First-principles data

DFT (PBEsol) run on rhombohedral NaF₃ (space group #166), O incorporated on the F sublattice (4-fold site), site fraction 1/24 finished: substitutional energy = 2.10 eV
DFT (PBEsol) run on monoclinic Mg₂Ge₂PSb₂As (space group #5) finished: polycrystalline longitudinal sound velocity = 4.318 km/s, polycrystalline shear wave velocity = 2.252 km/s, θD from the mean sound velocity = 250.6 K